With B3LYP-D4/C-PCM with no outer waters, we obtain for aqueous-phase [MoO2(C4H4O5)(OH)(H2O)]− (distorted octahedral, singlet, ligand bound by 1 alcohol O and 1 carboxyl O, protonated at carboxyl O; ligand, in any protonation state: L-malate) an interatomic distance between Mo and the ligand's alcohol O of 1.954 Å, a Mo–O_carboxyl bond distance of 2.198 Å, a minimum Mo=O(oxo) bond length of 1.711 Å, a longest Mo–oxo distance of 1.721 Å, a Mo–O_OH distance of 1.938 Å and a bond length R(Mo–OH₂) of 2.435 Å.